DFT results

At the r2SCAN level, Sc2Ru3Sn5 (I-43m) shows a Sc 3d PDOS at E_F (states/eV/Sc atom) of 0.36, a Ru 4d PDOS at E_F (states/eV/Ru atom) of 0.49, a Sn 5s PDOS at E_F (states/eV/Sn atom) of 0.048 and a Sn 5p PDOS at E_F (states/eV/Sn atom) of 0.38.

According to r2SCAN, orthorhombic MgPd₄Ag (Cmmm, orthorhombic) has a Pd 4d PDOS at E_F (states/eV/Pd atom) of 0.50 and an Ag 4d PDOS at E_F (states/eV/Ag atom) of 0.047.

At the r2SCAN level, orthorhombic La₂Ni₅Cu₅ (Pmmm, orthorhombic) shows a La 5d PDOS at E_F (states/eV/La atom) of 0.52, a La 4f PDOS at E_F (states/eV/La atom) of 0.051, a Ni 3d PDOS at E_F (states/eV/Ni atom) of 0.58 and a Cu 3d PDOS at E_F (states/eV/Cu atom) of 0.096.

At the r2SCAN level, orthorhombic MgGa₃Al₂ (Cmmm, orthorhombic) shows a Ga 4s PDOS at E_F (states/eV/Ga atom) of 0.11, a Ga 4p PDOS at E_F (states/eV/Ga atom) of 0.28 and an Al 3p PDOS at E_F (states/eV/Al atom) of 0.26.

At the r2SCAN+U level, orthorhombic MnRh₂IrO₈ (Cmmm, orthorhombic) shows a Mn 3d PDOS at E_F (states/eV/Mn atom) of 0.078, a Rh 4d PDOS at E_F (states/eV/Rh atom) of 0.68, an Ir 5d PDOS at E_F (states/eV/Ir atom) of 0.60 and an O 2p PDOS at E_F (states/eV/O atom) of 0.23.

According to r2SCAN, trigonal Rh₂Ti₄S₉ (P3̄c1, trigonal) has a Rh 4d PDOS at E_F (states/eV/Rh atom) of 0.56, a Ti 3d PDOS at E_F (states/eV/Ti atom) of 1.02 and a S 3p PDOS at E_F (states/eV/S atom) of 0.13.

At the r2SCAN level, rhombohedral HfPtGa₆ (R3̄m, rhombohedral) shows a Hf 5d PDOS at E_F (states/eV/Hf atom) of 0.78, a Pt 5d PDOS at E_F (states/eV/Pt atom) of 0.12, a Ga 4s PDOS at E_F (states/eV/Ga atom) of 0.038 and a Ga 4p PDOS at E_F (states/eV/Ga atom) of 0.18.

According to r2SCAN, cubic ZnSc₅S₈ (F4̄3m, cubic) has a Zn 3d PDOS at E_F (states/eV/Zn atom) of 0.003, a Sc 3d PDOS at E_F (states/eV/Sc atom) of 0.68 and a S 3p PDOS at E_F (states/eV/S atom) of 0.033.

At the r2SCAN level, ScCoBC (P4/nmm) shows a Sc 3d PDOS at E_F (states/eV/Sc atom) of 0.18, a Co 3d PDOS at E_F (states/eV/Co atom) of 1.12, a B 2p PDOS at E_F (states/eV/B atom) of 0.15 and a C 2p PDOS at E_F (states/eV/C atom) of 0.18.

According to r2SCAN, tetragonal TaPd₆Cu (P4/mmm, tetragonal) has a Ta 5d PDOS at E_F (states/eV/Ta atom) of 0.57, a Pd 4d PDOS at E_F (states/eV/Pd atom) of 0.60 and a Cu 3d PDOS at E_F (states/eV/Cu atom) of 0.35.

At the r2SCAN level, rhombohedral LiSnS₂ (R3̄m, rhombohedral) shows a Sn 5s PDOS at E_F (states/eV/Sn atom) of 0.49, a Sn 5p PDOS at E_F (states/eV/Sn atom) of 0.030 and a S 3p PDOS at E_F (states/eV/S atom) of 0.40.

According to r2SCAN, orthorhombic V₂Co₃Ga (Cmmm, orthorhombic) has a V 3d PDOS at E_F (states/eV/V atom) of 0.57, a Co 3d PDOS at E_F (states/eV/Co atom) of 0.18, a Ga 4s PDOS at E_F (states/eV/Ga atom) of 0.040 and a Ga 4p PDOS at E_F (states/eV/Ga atom) of 0.081.

At the r2SCAN level, rhombohedral Ag₄SnP₁₀ (R3m, rhombohedral) shows an Ag 4d PDOS at E_F (states/eV/Ag atom) of 0.009, a Sn 5s PDOS at E_F (states/eV/Sn atom) of 0.017, a Sn 5p PDOS at E_F (states/eV/Sn atom) of 0.016 and a P 3p PDOS at E_F (states/eV/P atom) of 0.017.

According to r2SCAN, tetragonal La₂MgPt₄Si₃ (P4̄m2, tetragonal) has a La 5d PDOS at E_F (states/eV/La atom) of 0.59, a La 4f PDOS at E_F (states/eV/La atom) of 0.070, a Pt 5d PDOS at E_F (states/eV/Pt atom) of 0.26 and a Si 3p PDOS at E_F (states/eV/Si atom) of 0.34.

At the r2SCAN level, tetragonal ScRh₂Sb (I4/mmm, tetragonal) shows a Sc 3d PDOS at E_F (states/eV/Sc atom) of 0.21, a Rh 4d PDOS at E_F (states/eV/Rh atom) of 0.46, a Sb 5s PDOS at E_F (states/eV/Sb atom) of 0.008 and a Sb 5p PDOS at E_F (states/eV/Sb atom) of 0.25.

According to r2SCAN, monoclinic SrMn₂PN₂ (P2₁, monoclinic) has a Sr 4d PDOS at E_F (states/eV/Sr atom) of 0.077, a Mn 3d PDOS at E_F (states/eV/Mn atom) of 0.37, a P 3p PDOS at E_F (states/eV/P atom) of 0.079 and a N 2p PDOS at E_F (states/eV/N atom) of 0.075.

According to r2SCAN, orthorhombic Ca₂InSn₃ (Cmmm, orthorhombic) has a Ca 3d PDOS at E_F (states/eV/Ca atom) of 0.31, an In 5s PDOS at E_F (states/eV/In atom) of 0.13, an In 5p PDOS at E_F (states/eV/In atom) of 0.28, a Sn 5s PDOS at E_F (states/eV/Sn atom) of 0.065 and a Sn 5p PDOS at E_F (states/eV/Sn atom) of 0.42.

According to r2SCAN, hexagonal ZrTiGa (P6₃/mmc, hexagonal) has a Zr 4d PDOS at E_F (states/eV/Zr atom) of 0.99, a Ti 3d PDOS at E_F (states/eV/Ti atom) of 1.27, a Ga 4s PDOS at E_F (states/eV/Ga atom) of 0.018 and a Ga 4p PDOS at E_F (states/eV/Ga atom) of 0.16.

According to r2SCAN+rVV10, tetragonal Y₅Bi₄Se (I4/m, tetragonal) has an Y 4d PDOS at E_F (states/eV/Y atom) of 0.37, a Bi 6s PDOS at E_F (states/eV/Bi atom) of 0.002, a Bi 6p PDOS at E_F (states/eV/Bi atom) of 0.074 and a Se 4p PDOS at E_F (states/eV/Se atom) of 0.032.

At the r2SCAN level, orthorhombic Ca₂Cu₄In₃ (Cmce, orthorhombic) shows a Ca 3d PDOS at E_F (states/eV/Ca atom) of 0.36, a Cu 3d PDOS at E_F (states/eV/Cu atom) of 0.090, an In 5s PDOS at E_F (states/eV/In atom) of 0.052 and an In 5p PDOS at E_F (states/eV/In atom) of 0.54.

At the r2SCAN level, Zr2TiNi3PdAs4 (Pm) shows a Zr 4d PDOS at E_F (states/eV/Zr atom) of 0.20, a Ti 3d PDOS at E_F (states/eV/Ti atom) of 0.33, a Ni 3d PDOS at E_F (states/eV/Ni atom) of 0.16, a Pd 4d PDOS at E_F (states/eV/Pd atom) of 0.062, an As 4s PDOS at E_F (states/eV/As atom) of 0.004 and an As 4p PDOS at E_F (states/eV/As atom) of 0.065.

According to r2SCAN, hexagonal GdRhIn (P6̄2m, hexagonal) has a Gd 5d PDOS at E_F (states/eV/Gd atom) of 0.63, a Gd 4f PDOS at E_F (states/eV/Gd atom) of 0.042, a Rh 4d PDOS at E_F (states/eV/Rh atom) of 0.43, an In 5s PDOS at E_F (states/eV/In atom) of 0.038 and an In 5p PDOS at E_F (states/eV/In atom) of 0.56.

At the r2SCAN+rVV10 level, cubic PtBi₃ (Im3̄, cubic) shows a Pt 5d PDOS at E_F (states/eV/Pt atom) of 0.40, a Bi 6s PDOS at E_F (states/eV/Bi atom) of 0.088 and a Bi 6p PDOS at E_F (states/eV/Bi atom) of 0.46.

At the r2SCAN level, Ba4SrAl6 (P-6m2) shows a Ba 5d PDOS at E_F (states/eV/Ba atom) of 0.62, a Sr 4d PDOS at E_F (states/eV/Sr atom) of 0.84 and an Al 3p PDOS at E_F (states/eV/Al atom) of 0.74.